Computed values

## BaRu2Ga6 (space group I4/mmm)
r²SCAN results
net magnetic moment μ: 0.00 μ_B/atom

## AlGeAsO6 (space group P4_2nm)
r²SCAN results
net magnetic moment μ: 0.00 μ_B/atom

## NiPd3AlSi3 (space group R3)
r²SCAN results
net magnetic moment μ: 0.00 μ_B/atom

## MgNi2Ga (space group Fm-3m)
r²SCAN results
net magnetic moment μ: 0.00 μ_B/atom

## Ge4Te3Se4 (space group P-3)
r2SCAN+rVV10 results
net magnetic moment μ: 0.00 μ_B/atom

## Zn8Ga4NbSb3N16 (space group P1)
HSEsol results
net magnetic moment μ: 0.00 μ_B/atom

## TiVB3 (space group Cmcm)
GGA-PBEsol results
net magnetic moment μ: 0.00 μ_B/atom

## KSc20As16Te8 (space group P-3m1)
r²SCAN results
net magnetic moment μ: 0.00 μ_B/atom

## Hf4CN3 (space group Pm-3m)
r²SCAN results
net magnetic moment μ: 0.00 μ_B/atom

## CaTi2O5 (space group Pnma)
HSE results
net magnetic moment μ: 0.00 μ_B/atom

## Pd2Ta5N4 (space group P6_3/mmc)
r²SCAN results
net magnetic moment μ: 0.00 μ_B/atom

## Ni7Nb16VO48 (space group C2)
r2SCAN+U results
remark: the magnetic order is undecided
net magnetic moment μ: 0.15 μ_B/atom

## Hf5Ge3B (space group P63/mcm)
GGA-PBEsol results
net magnetic moment μ: 0.00 μ_B/atom

## ordered Cd0.5Zn0.5Se (space group P-4m2)
HSE06+D3 results
net magnetic moment μ: 0.00 μ_B/atom

## ordered Ge0.25Si0.75 (space group I-42d)
HSE06+D3 results
net magnetic moment μ: 0.00 μ_B/atom

## Hf2Ti3Sn4N3 (space group R3m)
r²SCAN results
net magnetic moment μ: 0.00 μ_B/atom

## Hf3In2B4 (space group P-6m2)
r²SCAN results
net magnetic moment μ: 0.00 μ_B/atom

## B8 BaO
HSE results
net magnetic moment μ: 0.00 μ_B/atom

## Bi2MgCdZnI12 (space group P312)
r²SCAN results
net magnetic moment μ: 0.00 μ_B/atom

## CaY3BiSi3O13 (space group P-3)
r²SCAN results
net magnetic moment μ: 0.00 μ_B/atom

## ScF2 (space group P2_1/c)
r²SCAN results
net magnetic moment μ: 0.00 μ_B/atom

## Bi2Rh2O7 (space group Fd-3m)
SCAN results
remark: the magnetic order is undecided
net magnetic moment μ: 0.04 μ_B/atom

## Mo5TcGe6Si6 (space group Cmm2)
r²SCAN results
net magnetic moment μ: 0.00 μ_B/atom

## Ba2Cu4AlSi (space group P-3m1)
r²SCAN results
net magnetic moment μ: 0.00 μ_B/atom

## In3TaO7 (space group C222_1)
r²SCAN results
net magnetic moment μ: 0.00 μ_B/atom

## ZrAs2 (space group Pnma)
GGA-PBEsol results
net magnetic moment μ: 0.00 μ_B/atom

## Mn4AlSnBi3 (space group Cm)
r²SCAN results
net magnetic moment μ: 1.64 μ_B/atom

## Cs2Rb2Ge4Ta2O15 (space group C2)
GGA-PBEsol results
net magnetic moment μ: 0.00 μ_B/atom

## Cs2Cu2TiSnO6 (space group P2_1/m)
r2SCAN+rVV10 results
net magnetic moment μ: 0.00 μ_B/atom

## Ac3IrC4 (space group C2/m)
r2SCAN+rVV10 results
net magnetic moment μ: 0.00 μ_B/atom

## WNiPt (space group Pnma)
r²SCAN results
net magnetic moment μ: 0.00 μ_B/atom

## BiV3O9 (space group C222_1)
r²SCAN results
net magnetic moment μ: 0.00 μ_B/atom